ordered W0.8Mo0.2 in Fmmm, #69, +0.8% uniaxial deformation along [010] | HSE06 | computed band gap Eg 0.00 eV
InAl5As3Bi3 in P3m1, #156, in the InAl5As3Sb3 lattice | r2SCAN | lowest q = 0 optical phonon frequency ν_opt (minus sign if imaginary) 26.18 cm^-1